Calculated properties

Compound	Space group	Case	Functional	Theoretical energy band gap [eV]
tetragonal CaZrO₃	P4mm, tetragonal	fixed PbZrO₃ cell	HSE06@PBE	5.11